First-principles data

[r2SCAN] AcN5Pa2Zn (space group I4/mcm, #140): EFG Vzz (Pa) = -19.3 ×10²¹ V/m², Pa quadrupolar asymmetry parameter ηQ = 0.88
[r2SCAN] CuLa3Si2 (space group Pnma, #62): magnetic moment at the Cu site = 0.04 μ_B
[r2SCAN] La2MgAg3Al4 (space group P-4m2): absolute value of eQV_zz/h at the magnesium nucleus = 4.86 MHz, highest Mg NQR frequency = 1.46 MHz
[r2SCAN+rVV10 shifted to the HSE06 gap] C6H18N16O6 (space group P-1, #2): refractive index in the long-wavelength limit = 1.81, electronic dielectric constant = 3.28, n(589 nm) = 1.92, Δn (long-wavelength limit) = 0.570, optical birefringence at 589 nm = 0.777, direct absorption onset at α = 1 μm⁻¹ = 2.90 eV